Ba4Mg5Y intermetallic in P4/mmm, tetragonal, (1 1 0) facet, d_slab = 5.8 Å by PBEsol → surface energy 0.51 J/m2
ThCd2 intermetallic in P6/mmm, hexagonal, (10-11) facet, d_slab = 8.0 Å by PBEsol → surface energy 1.09 J/m2